Simulation summary

* Q³ α-cristobalite SiO2(101) surface (4.9 SiOH nm⁻²), band of the rock of CH2 bonded to two C (the highest in wavenumber of 5 such; one mode per cell) at the reacting site after the step O-H* + Ir(EtCp)(cod) → O-Ir(cod)* + EtCpH (cod = 1,5-cyclooctadiene), 1.6 nm² supercell: r2SCAN+rVV10 (remark: not checked against measurements; the product may have lower forms) infrared band strength per cell for out-of-plane polarisation 0.1 km/mol